Simulation summary

alpha-cobalt metal, defect pair of Pt on a lattice site and the vacancy, ground-state configuration along the migration path
functional: DFT (PBEsol)
remark: a rival form or path lies close; the same calculation in RPBE missed its lab check
relaxation volume: 2.1 Å³